Simulation summary

Task: estimate the RPBE on rescaled r2SCAN geometries result for a free-standing 0.81 nm diameter [100] nanowire of Ni2Si (space group Pnma) (24 atoms per repeat, as Ni16Si8, 300 K, current along the wire) (remark: not checked against measurements; partly reconstructed from the ideal cut; very sensitive to the Fermi level).
Answer: ballistic conductance (Fermi level shifted by -0.2 eV) 3.19 G₀, ballistic conductance (Fermi level shifted by -0.1 eV) 3.47 G₀, ballistic conductance (Fermi level shifted by +0.1 eV) 4.02 G₀ and ballistic conductance (Fermi level shifted by +0.2 eV) 5.47 G₀

Q: What does HSE06 on r2SCAN geometries give for an O atom (bonded to 1 In and 2 Ga at 1.84 to 2.13 Å) in amorphous In-Ga-Zn oxide (In:Ga:Zn = 1:2:1) (defect-free, quenched sample 8) (remark: such values missed their lab check; a learned potential made the glass)?
A: The quadrupole coupling C_Q of ¹⁷O is 5.91 MHz.

Task: estimate the r2SCAN molecular dynamics result for the recoil ejection of Hf from the surface of bare (001)-oriented monoclinic HfO₂, reconstructed (kick along the outward normal to the Hf atom, which has 5 Hf-O bonds to the surface and lies 0.92 Å below the highest atom, 1.06 nm² cell at 0 K, one trajectory after a recoil of 15.09 eV, the departing fragment being the kicked atoms with any ligands that hung on them, less any that have broken away) (remark: may be off, as the trajectory didn't conserve energy well).
Answer: rise of the departing fragment (at 136.87 fs) 3.54 Å, rise of the departing fragment (at 174.1 fs) 4.03 Å and rise of the departing fragment (at 217.67 fs) 4.53 Å

Task: estimate the transition-state theory on rev-vdW-DF2//r2SCAN+rVV10 result for the etch step (*O)2SiF2 + HF(g) + H2O(g) → (*O)SiF3 + *OH + H2O(g) (HF breaking the Si-O back bond, with H2O as the proton's relay; once the site has reacted with 1 HF) on α-quartz SiO₂(101̄0) at 7.6 vicinal silanol groups/nm² (1.31 nm² supercell) (remark: r2SCAN+rVV10 missed its lab check on barriers; a lower path may exist).
Answer: log10 of the rate constant of crossing the barrier in s⁻¹ (from the adsorbed state, 25 °C) -9.4, log10 of the rate constant of crossing the barrier in s⁻¹ (from the adsorbed state, 250 °C) -0.8 and log10 of the rate constant of crossing the barrier in s⁻¹ (from the adsorbed state, 600 °C) 3.8

Task: estimate the RPBE result for an N dangling bond (backed by two Si) near the interface of Si₃N₄ on the polar faces of Al₀.₂₅Ga₀.₇₅N (4.8 Å into the amorphous Si3N4 from interface 2, the N face, (000-1), of Al0.25Ga0.75N against Si3N4, total charge 0, reaction: N-H → bare N + H on a nearby anion) (remark: one path at one site in one model; not checked against measurements).
Answer: forward barrier 0.09 eV, reverse barrier 0.25 eV and reaction energy (final less initial state) -0.16 eV

Task: estimate the transition-state theory on RPBE with PBEsol's prefactor result for a W monomer at a close-packed step on V(110) (remark: the same calculation in r2SCAN+rVV10 missed its lab check on barriers; the adatom is metastable, as it's lower once it enters or rearranges the surface).
Answer: rate per path of hopping along the step's foot (25 °C) 4.2e+06 s⁻¹, rate per path of hopping along the step's foot (100 °C) 5.6e+07 s⁻¹, rate per path of hopping along the step's foot (250 °C) 1.1e+09 s⁻¹ and rate per path of hopping along the step's foot (400 °C) 5.6e+09 s⁻¹

Task: estimate the r2SCAN+rVV10 result for the band of the Ga-O stretch of OH bonded to Ga (one mode per cell) at the reacting site before the step O-SnMe3* + H2O → O-SnMe2(OH)* + CH4 (earlier: SnMe4 binds at O-H and loses Me as CH4) on a-InGaZnO₄ surface at a coverage of 6.9 OH/nm² (1.2 nm² supercell) (remark: not checked against measurements; one small patch, and a learned potential made the glass).
Answer: infrared intensity (per cell, field normal to the surface) 12 km/mol

Task: estimate the r2SCAN+rVV10//rev-vdW-DF2 result for NiCp(NO) adsorbed on Al/Ni-terminated NiAl(110) precovered with 10.7 H per nm² (0.94 nm² surface supercell) (remark: the same calculation in rev-vdW-DF2 missed its lab check on clean surfaces; the layer rearranges into a higher form than its reference, and a lower one may exist).
Answer: adsorption energy (negative if bound) -2.25 eV and change in adsorption energy from the clean surface (positive if weaker) 0.25 eV

Task: estimate the RPBE on rescaled r2SCAN geometries result for O in an interstitial position in Al₂Pt (space group Fm3̄m) (alternative low-energy O site with 3 Al neighbours, off-lattice Pt relaxation, 1.15 Å from the closest ideal Pt position) (remark: not checked against measurements; the lowest interstitial has a host atom off its site, which may take a high barrier to reach).
Answer: relative energy (above r2SCAN's most stable site, which has O next to 3 Al, host Pt displaced off the lattice sites; without zero-point energy) 0.01 eV

Q: What does r2SCAN on r2SCAN+rVV10 geometries give for an isolated TiO₂(101) slab of 6 cation layers cleaved from bulk anatase (I41/amd) (2×1, bare, 1 Sr for Ti and 1 O vacancy per cell (39 Å²), dopants in the cation layer just beneath the outermost one) (remark: the same calculation in r2SCAN+rVV10 missed its lab check)?
A: The segregation energy from the film's middle (negative if favorable) is -0.587 eV per Sr.

Q: What does LAK on r2SCAN geometries give for a Ga atom (bonded to 5 O; 3.68 Å from the defect) at interstitial H (charge -1; as H on metal; nearest metals Zn at 1.6 Å, Ga at 1.8 Å, Ga at 2.4 Å, Ga at 2.8 Å and Ga at 2.9 Å) in a-In–Ga–Zn–O with cation ratio In:Ga:Zn = 1:4:1 (remark: such values missed their lab check; a learned potential made the glass; usually not the lowest form at this charge; includes a lasting rearrangement of the glass)?
A: The quadrupole coupling C_Q of ⁷¹Ga is 10.5 MHz.

Q: What does ωB97M-V/SMD//B3LYP-D4 give for Si-H oxidation in Si(SiH₃)₂(OH)-H by ethaneperoxoic acid with HF in water (Si cluster model) (microsolvated by 3 additional waters, 1 M etchant with its components preassociated, oxidation via a stepwise route) (remark: this method missed its lab check)?
A: The electronic energy of the product complex relative to the separated reactants is -505.6 kJ/mol.

Q: What does HSE06 on r2SCAN geometries give for an O atom (neighbours In at 2.07 Å (which has 3 O), Zn at 2.20 Å (4 O), In at 2.21 Å (6 O), In at 2.21 Å (6 O); 3.89 Å from the defect) at an O vacancy holding one H (charge 0; as H on metal; the missing O was bonded to 3 In; nearest metals In at 2.1 Å, In at 2.2 Å, In at 2.8 Å, In at 2.9 Å and In at 3.5 Å) in amorphous indium zinc oxide with an atomic In:Zn ratio of 2:1 (remark: not checked against measurements; a learned potential made the glass; the structure isn't a minimum in HSE06; this form is never the stable one in HSE06)?
A: The isotropic ¹⁷O hyperfine coupling is -44.8 MHz, the principal ¹⁷O hyperfine value (smallest in size) is -29.4 MHz, the principal ¹⁷O hyperfine value (middle in size) is -29.8 MHz and the principal ¹⁷O hyperfine value (largest in size) is -75.1 MHz.

Q: What does rev-vdW-DF2 give for CHCHCCHCHC* → CHCHCCHCH* + C* on Rh(100) (remark: not checked against measurements)?
A: The reaction energy (each species adsorbed separately) is -0.66 eV.

Q: What does ωB97M-V/SMD//B3LYP-D4 with 12 explicit outer waters give for the aqueous equilibrium [WO(OH)3(H2O)2] + C4H6O6 ⇌ [WO(C4H4O6)(OH)(H2O)] + 3 H2O (ligand, in any protonation state: L-tartrate) (remark: not checked against measurements, and ωB97M-V/SMD's mean absolute error on binding constants is 2.5 log units)?
A: The log10 of the equilibrium constant at 25 °C is 3.5 and the standard Gibbs energy of reaction at 25 °C is -20.0 kJ/mol.

Q: What does rev-vdW-DF2 give for the reaction Ti(N(CH3)2)2Cl2* → Ti(N(CH3)2)Cl2* + N(CH3)2* on Al-terminated Al3Ti(110) precovered with 7.1 CH3 per nm² (1.4 nm² cell) (remark: this method missed its lab check on clean surfaces' barriers; the layer has a lower arrangement that the search missed; the layer rearranges into a higher form than its reference, and a lower one may exist; the search may have missed a lower arrangement of the layer; the layer is metastable; only an estimate, as no saddle converged)?
A: The energy of the transition state relative to the gas-phase reactant is 2.58 eV.

Task: estimate the optB86b-vdW result for a bilayer of ZrSSe (S-Zr-Se from the bottom) on HfSe2 in AbC BaC stacking (sites lettered from the bottom, anions in capitals, strained to a common lattice) (remark: not checked against measurements).
Answer: electrostatic potential step (vacuum above minus below) -100.1 mV, interlayer shear mode of rigid layers 13.3 cm-1 and interlayer breathing mode of rigid layers 31.4 cm-1

Q: What does r²SCAN give for interstitial Cl diffusion in zinc blende SZn (space group F4̄3m) (path: the lowest for long-range travel, charge +1) (remark: a rival form or path lies close; not checked against measurements)?
A: The lowest principal value of the saddle's elastic dipole less the ground state's orientation average (positive if it expands the crystal) is -2.2 eV, the middle principal value of the saddle's elastic dipole less the ground state's orientation average (positive if it expands the crystal) is -1.6 eV and the highest principal value of the saddle's elastic dipole less the ground state's orientation average (positive if it expands the crystal) is 2.3 eV.

Q: What does r2SCAN+rVV10 give for the reaction CH3* + H* → CH4(g) (recombinative desorption) at two bonded surface atoms (Ga-CH3 and N-H) on otherwise clean GaN(101̄0) at ε∥ = +1.5% (surface cell area 1.35 nm²)?
A: The zero-point correction to the activation barrier is -0.15 eV and the zero-point correction to the reaction energy (to the separated products) is -0.08 eV.

Task: estimate the r²SCAN result for O-deficient site (V_O) with added Se close to the a-SiO₂/a-InGaZnO₄ interface (at a depth of 1.3 Å in amorphous InGaZnO₄ from interface 1) (remark: one site in one model; a lower structure may be missing; includes a wider rearrangement of the stack; not checked against measurements).
Answer: binding energy (positive if bound) relative to a free Se atom (charge +2 before and after) 1.70 eV and binding energy (positive if bound) relative to a free Se atom (Fermi level at the CBM of amorphous InGaZnO4) 2.68 eV

Task: estimate the r²SCAN result for silicon diffusing along a symmetric Σ3 (112)[11̄0] tilt boundary in FCC iridium (remark: this method missed its lab check; may depend on the cell's width).
Answer: activation energy in the easiest direction minus the bulk's -0.85 eV and activation energy in the easiest direction minus the bulk's, plus the segregation energy -1.35 eV

Task: estimate the PBEsol ΔSCF on r2SCAN geometries result for N on O's site next to Si on Hf's site in HfSiO4 (space group I41/amd) (charge -1, atom: Si with 1 N at 1.71 Å, 4 O at 1.74 to 2.06 Å and 1 Si at 2.61 Å, part of the defect) (remark: such values missed their lab check; the frozen core may make Si's shifts 10 to 20% too large).
Answer: core-level Si 2p binding-energy shift (relative to the perfect crystal) 1.07 eV

Task: estimate the LDA on r2SCAN+rVV10 geometries result for a ferroelectric Pca2_1 Hf₀.₅Zr₀.₅O₂(111) film sandwiched between Ru(0001) electrodes under short-circuit conditions (thickness 6 cation planes, ordered alloy, hcp Ru electrodes strained onto the film, abrupt single-domain, P with respect to cubic fluorite, top interface with its first electrode layer replaced by Al, P directed toward the top) (remark: not checked against measurements).
Answer: shift of the top interface's electron barrier from the unmodified interface's -0.62 eV

Task: estimate the TASK result for an N vacancy plus H close to the interface between Si₃N₄ and a polar face of GaN (6.0 Å deep in GaN, interface 2, N-face (0001̄) GaN/Si₃N₄) (remark: one site in one model; a metastable level in HSE06; the same calculation in HSE06 missed its lab check).
Answer: transition level above valence band of GaN (+1/0) 1.50 eV